Calculated properties

B2GP-PLYP-D3(BJ)//ωB97X-D3(BJ) run on gas-phase ion-pair formation e⁻ + Si(SiMe3)Cl2 → Si(SiMe3)Cl⁺ + Cl⁻ + e⁻ (remark: not checked against measurements) finished: thermodynamic threshold energy at 0 K = 7.52 eV
PBE0-D3(BJ)//ωB97X-D3(BJ) run on gas-phase ion-pair formation e⁻ + acnac → CH3C(O)CHC(CH3)NCH2⁺ + H⁻ + e⁻, parent molecule: the neutral radical of the 4-methylamino-3-penten-2-onato ligand (remark: not checked against measurements) finished: thermodynamic threshold energy at 0 K = 9.32 eV